Compound; Space group; Functional; Potassium 3p occupation number per atom; Barycentre of the filled part of the K 3p band referenced to the valence band edge E_v [eV]; Silicon 3p occupation number per atom; Barycentre of the filled part of the Si 3p band referenced to the valence band edge E_v [eV]; Hydrogen 1s occupation number per atom; Barycentre of the filled part of the H 1s band referenced to the valence band edge E_v [eV]
monoclinic K2SiH2F4; C2/m; DFT (r2SCAN); 6.0; -11.24; 1.3; -3.78; 1.2; -1.16